{"compound": "Sr2MoO5", "space_group": "P1", "method": "r2SCAN shifted to the HSE06 gap", "direct absorption edge (α = 1 μm⁻¹) [eV]": 3.40, "computed offset of the absorption onset above the band gap [eV]": 0.20, "direct absorption edge (α = 10 μm⁻¹) [eV]": 5.52, "direct-transition absorption coefficient α(589 nm) [per μm]": 0.00, "photovoltaic efficiency limit of a 0.5 μm film from direct optical transitions [%]": 1.7}
{"compound": "Na3Bi2NpSe6", "space_group": "C2/m", "method": "HSE", "computed smallest direct band-gap energy Eg,dir [eV]": 2.26}
{"compound": "Sr3Pd2", "space_group": "R-3", "method": "r²SCAN", "average partial charge on strontium by Bader partitioning [e]": 1.18, "average partial charge on palladium by Bader partitioning [e]": -1.74}
{"compound": "La3Ag2Ga4", "space_group": "C2/m", "method": "r²SCAN", "mean Bader basin volume V_Bader of La [Å^3]": 23.3, "mean Bader basin volume V_Bader of Ag [Å^3]": 25.4, "mean Bader basin volume V_Bader of Ga [Å^3]": 23.3}
{"compound": "Sr2LaZn6", "space_group": "P6/mmm", "method": "r²SCAN", "ε1 at 633 nm": -11, "optical dielectric constant (imaginary part, 633 nm)": 8.1}
{"compound": "Ti2RhIrSb2", "space_group": "Pm", "method": "r²SCAN", "electron effective mass along the b axis [m0]": 0.71, "me* (19° from [101]) [m0]": 0.72, "me* (16° from [10−1]) [m0]": 0.73}
{"compound": "Rb2Pu2HfSe6", "space_group": "C2/m", "method": "HSE", "computed smallest direct band-gap energy Eg,dir [eV]": 2.15}
{"compound": "CaY2Sc", "space_group": "P4/mmm", "method": "r²SCAN", "wavelength of the dip in reflectivity [nm]": 420, "reflectivity at the dip wavelength [%]": 40}
{"compound": "Ca2PtGe", "space_group": "P2_1/m", "method": "HSE", "computed energy gap [eV]": 0.00}
{"compound": "La4Sn2N", "space_group": "I4/mmm", "method": "r²SCAN", "ε2 at 3 eV excluding the intraband (Drude) term": 9.6, "ε2 at 5 eV excluding the intraband (Drude) term": 8.2}
{"compound": "Ba2Al3Si2", "space_group": "C2/m", "method": "r²SCAN", "remark": "metallic, and in good metals electrons carry most of the heat", "bulk/shear modulus ratio": 1.56, "longitudinal sound velocity vL [km s⁻¹]": 4.88, "sound velocity vT (shear mode) [km s⁻¹]": 2.87, "mean sound speed [km s⁻¹]": 3.18, "Debye temperature [K]": 317, "lower limit of lattice thermal conductivity [W m⁻¹ K⁻¹]": 0.66}
{"compound": "MgNiO2", "space_group": "P4/mmm", "method": "HSE", "computed energy gap [eV]": 4.73}
{"compound": "Sr8Bi5Se", "space_group": "I-4", "method": "r2SCAN+rVV10", "formation energy from the elements [eV per atom]": -1.28}
{"compound": "CsInGe", "space_group": "P4/nmm", "method": "r²SCAN", "partial DOS of In 5s states at EF per eV and In atom": 0.040, "partial DOS of In 5p states at EF per eV and In atom": 0.081, "partial DOS of Ge 4s states at EF per eV and Ge atom": 0.007, "partial DOS of Ge 4p states at EF per eV and Ge atom": 0.38}
{"compound": "Na2CdMnBr6", "space_group": "R3", "method": "r2SCAN+U+rVV10", "Weiss constant θ [K]": -16}
{"compound": "SrCaGa", "space_group": "Pnma", "method": "r²SCAN", "intraband plasma frequency [eV]": 3.77, "rms Fermi velocity ⟨v_F²⟩^(1/2) [×10⁵ m/s]": 5.56, "ρ·λ [×10⁻¹⁶ Ω m²]": 20.3, "minimum plasma energy ħω_p [eV]": 3.03, "largest intraband plasma frequency [eV]": 4.14, "resistivity–mean free path product along the best axis [×10⁻¹⁶ Ω m²]": 17.6}